Computed values

Within r²SCAN, Ru$_{6}$ZnAl$_{5}$ (#71) is found to have a calculated E$_{g}$ of 0.00 eV.

C$_{22}$H$_{28}$F$_{2}$O$_{9}$ (#5) was studied in r2SCAN+rVV10, where its energy separation ΔE to the next valence band equals 0.00 eV.

Zn$_{2}$MnTa$_{2}$O$_{8}$ (#15) was studied in r2SCAN+U shifted to the HSE06 gap, where its static refractive index n(0) equals 2.07, its ε$_{inf}$ equals 4.29, its RI at 589 nm equals 2.12, its birefringence in the long-wavelength limit equals 0.032, its optical birefringence at 589 nm equals 0.035 and its ν$_{d}$ equals 30.

Y$_{2}$Ni$_{4}$AsP$_{3}$ (#115) was studied in r²SCAN, where its average Bader volume of Y equals 14.2 Å³, its average Bader volume of Ni equals 12.2 Å³, its average Bader volume of As equals 16.6 Å³ and its average Bader volume of P equals 17.3 Å³.

CdSbP (#5) was studied in r2SCAN+rVV10, where its Sb-site V$_{zz}$ equals -24.0 ×10²¹ V/m², its η$_{Q}$(Sb) equals 0.84, its modulus of the antimony nuclear quadrupole coupling e²Qq/h equals 315 MHz, its highest pure quadrupole resonance frequency of antimony equals 85.5 MHz, its P-site V$_{zz}$ equals 5.58 ×10²¹ V/m² and its η$_{Q}$(P) equals 0.62.

Y$_{2}$Pt$_{4}$SnGe$_{3}$ (#115) was studied in r²SCAN, where its closest Pt–Ge contact distance equals 2.40 Å, its closest Pt–Sn contact distance equals 2.66 Å and its closest Y–Ge contact distance equals 3.14 Å.

TaCrB$_{4}$ (#191) was studied in r²SCAN, where its Ta-site V$_{zz}$ equals 9.45 ×10²¹ V/m², its η$_{Q}$(Ta) equals 0.00, its modulus of the tantalum nuclear quadrupole coupling e²Qq/h equals 724 MHz, its highest pure quadrupole resonance frequency of tantalum equals 155 MHz, its Cr-site V$_{zz}$ equals 3.26 ×10²¹ V/m² and its η$_{Q}$(Cr) equals 0.00.

VCoIr (#194) was studied in r²SCAN, where its resistivity–mean free path product along the worst axis equals 32.0 ×10⁻¹⁶ Ω m².